Calculated properties

crystal & symmetry & case & functional & remark & result \\
\hline
HfZrSe2Te2 & - & sheet & DFT (PBEsol) & - & unit cell dimension a 3.801 Å; lattice constant b 6.570 Å; average nearest-neighbour interatomic distance 2.726 Å; thickness d from the bottommost to the topmost atom 3.700 Å; mean Se–neighbor distance (3 nearest neighbors) 2.669 Å \\
orthorhombic PtZrSi2 & Pmn21, No. 31 & (100) slab, 8.2 Å thin film & DFT (PBE) & - & computed energy gap 0.00 eV \\
trigonal VZrHfN3 & P-3m1, No. 164 & Ti incorporated on the Zr sublattice, 16.7% Ti substitution & revPBE & doubtful: the cells may differ in a second way, such as a distortion that only some of them made, so their differences needn't come from the stated change & D(E) averaged from about 0.4 eV below to about 0.4 eV above EF 0.470 states/eV per atom \\
rhombohedral Al2AgPd4Li & R-3m, No. 166 & Cd incorporated on the Al sublattice, 25% Cd substitution & vdW-DF-cx & doubtful & D(E) averaged from about 0.4 eV below to about 0.4 eV above EF 0.345 states/eV per atom \\